Simulation summary

Pd4CuHg2Sn (space group No. 123)
functional: r²SCAN
magnetization M: 0.00 μ_B/atom

Y2Co2In (space group No. 65)
functional: r²SCAN
magnetization M: 0.00 μ_B/atom

KIF4 (space group No. 140)
functional: GGA-PBE
magnetization M: 0.00 μ_B/atom

Yb2NiH (space group No. 63)
functional: r²SCAN
remark: the magnetic order is undecided
magnetization M: 0.08 μ_B/atom